Simulation summary

LAK gives interstitial N in a stack of monoclinic HfO2(010) between TiN(001) electrodes with 3.7 more O per nm² (1.7 Å from the electrode's outer plane at interface 1, 9.4×10¹³ per cm²) (remark: one site in one model) a number of electrons the electrode gains from the defect, from Bader analysis of -1.25 and a Q_Bader(N) of -1.40 e.